## clean molybdenum (110) surface, full inhibitor layer of chlorotrimethylsilane (bound by SiMe3Cl → SiC3H9* + Cl*), lateral cell area 1.54 nm², 2.0 molecules per square nanometre
rev-vdW-DF2//r2SCAN+rVV10 results
remark: r2SCAN+rVV10 missed its lab check on layers' densities and losses; its electronic state is in doubt
mean reaction energy per molecule: -2.38 eV
reaction energy of putting back the most weakly held molecule: -2.38 eV